Calculated properties

amorphous InGaZnO4, O atom (bonded to 1 In and 2 Ga; 3.97 Å from the defect) at an O vacancy holding one H (charge -1; as H on metal; the missing O was bonded to 3 In and 1 Zn; nearest metals Zn at 1.7 Å, In at 2.0 Å, In at 2.3 Å, In at 2.3 Å and Zn at 3.0 Å) by LAK on r2SCAN geometries (remark: such values missed their lab check; a learned potential made the glass; it may ionize in a larger cell; metals trap two of the electrons, and in HSE06 such forms are almost never as stable as charge +1) → ¹⁷O quadrupole coupling constant (C_Q) 3.57 MHz